Compound & Case & Functional & Remark & Core-level In 3d5/2 binding-energy shift (relative to In bonded to 3 C and N in gaseous InMe2(dmp)) [eV] & Initial-state part of the In 3d5/2 shift (relative to In bonded to 3 C and N in gaseous InMe2(dmp)) [eV] & Final-state (screening) part of the In 3d5/2 shift (relative to In bonded to 3 C and N in gaseous InMe2(dmp)) [eV] \\
\hline
bare a-InGaZnO$_{4}$ & In atom (in C6H15InN; bonded to 2 C and N, and to O of the surface) of reacted (3-dimethylaminopropyl)dimethylindium (split into C6H15InN (on O) and CH3 (on In)), areal coverage of 0.86 per square nanometer & r²SCAN ΔSCF on r²SCAN+rVV10 geometries & not checked against measurements; one small patch, and a learned potential made the glass; other products may be lower & 1.23 & 2.09 & -0.86 \\